DFT results

1. substrate-free brookite-type TiO2 film ((210) orientation, 6 cation layers), indices defined for lattice constants 9.2, 5.4, 5.1 Å, nothing adsorbed: PBEsol on r²SCAN+rVV10 geometries (remark: not checked against measurements; these methods wrongly put other TiO2 phases below rutile) relative energy with respect to the bulk rutile phase (P42/mnm) 111.4 meV per cation, E_bulk(parent crystal) − E_bulk(rutile, P42/mnm) -41.9 meV per cation